According to r²SCAN, monoclinic HfTaO3N in P21, #4 has a formation energy from the elements of -2.88 eV/atom.
At the r²SCAN level, orthorhombic TiWC2 in Pnma, #62 shows a formation energy from the elements of -0.34 eV/atom.
At the HSE level, rhombohedral ZnPtF6 in R-3, #148 shows a formation energy from the elements of -1.87 eV/atom.
According to r2SCAN+U+rVV10, monoclinic FeOsCl8 in P2, #3 has a formation energy from the elements of -0.74 eV/atom.
At the GGA-PBE level, cubic GdAlF6 in Fm-3m, #225 shows a formation energy from the elements of -3.79 eV/atom.
According to r²SCAN, hexagonal KNbTe2 in P63/mmc, #194 has a formation energy from the elements of -0.79 eV/atom.
According to r²SCAN, Na2Li3AuS3 in Cccm has a formation energy from the elements of -1.20 eV/atom.
According to r²SCAN, tetragonal Li3Ru6Zn2P6 in I4mm, #107 has a formation energy from the elements of -0.65 eV/atom.
According to r2SCAN+rVV10, rhombohedral CsAu2P in R-3m, #166 has a formation energy from the elements of -0.44 eV/atom.
At the r²SCAN level, orthorhombic BeSiO3 in Ibca, #73 shows a formation energy from the elements of -2.97 eV/atom.
At the r²SCAN level, cubic ZrCo4Cu in F-43m, #216 shows a formation energy from the elements of -0.10 eV/atom.
At the r2SCAN+rVV10 level, trigonal Na2ThF6 in P321, #150 shows a formation energy from the elements of -3.87 eV/atom.
According to r²SCAN, tetragonal W5Ge2B in I4/mcm, #140 has a formation energy from the elements of 0.12 eV/atom.
According to r²SCAN, hexagonal ZrPdSn in P63mc, #186 has a formation energy from the elements of -0.78 eV/atom.
According to r2SCAN+rVV10, hexagonal NbMo3Be3 in P-6m2, #187 has a formation energy from the elements of -0.03 eV/atom.
At the r²SCAN level, orthorhombic MnFeScO4 in Imma, #74 shows a formation energy from the elements of -2.53 eV/atom.
At the HSE level, cubic Rb2PdF6 in Fm-3m, #225 shows a formation energy from the elements of -2.20 eV/atom.
According to r2SCAN+rVV10, tetragonal TeO2 (tellurium(IV) oxide) in P-421m, #113 has a formation energy from the elements of -1.09 eV/atom. As measured, TeO2 (P41212) has a formation enthalpy of -77.58 kcal/mol (291 K).
According to GGA-PBE, cubic NaCrSe2 in Fd-3m, #227 has a formation energy from the elements of -0.78 eV/atom.
According to r²SCAN, Cu2FeGaS4 in P2221 has a formation energy from the elements of -0.62 eV/atom.
According to r²SCAN, hexagonal Zr5Ir3B in P63/mcm, #193 has a formation energy from the elements of -0.74 eV/atom.
At the r²SCAN level, tetragonal TbAu2Pb5 in P4/mmm, #123 shows a formation energy from the elements of -0.32 eV/atom.
At the r2SCAN+U level, Cs2AgNiF6 in Cmcm shows a formation energy from the elements of -2.34 eV/atom.
According to r²SCAN, monoclinic ThMoTe2O9 in C2/c, #15 has a formation energy from the elements of -2.13 eV/atom.
At the r²SCAN level, tetragonal CsCl2 in P42/nmc, #137 shows a formation energy from the elements of -1.53 eV/atom.
At the GGA-PBE level, tetragonal Mg5Ti3Ni2 in P4/mmm, #123 shows a formation energy from the elements of -0.09 eV/atom.
At the GGA-PBE level, monoclinic Na2CdZnSb2 in P21/m, #11 shows a formation energy from the elements of -0.33 eV/atom.
According to HSE, orthorhombic LiB3O5 (LBO) in Amm2, #38 has a formation energy from the elements of -2.35 eV/atom. Experiment gives Li2B6O10 (Pna21) a formation enthalpy of -1113.7 kcal/mol (polycrystal, 298 K, solution calorimetry).
At the GGA-PBE level, cubic MgSn7 in Fm-3m, #225 shows a formation energy from the elements of 0.03 eV/atom.
According to r²SCAN, trigonal Ag5Pb2O6 in P-3m1, #164 has a formation energy from the elements of -0.39 eV/atom.
According to GGA-PBE, hexagonal Os8IrB in P-6m2, #187 has a formation energy from the elements of -0.03 eV/atom.
According to r2SCAN+U, monoclinic ZnMnFe4O8 in Cm, #8 has a formation energy from the elements of -1.73 eV/atom.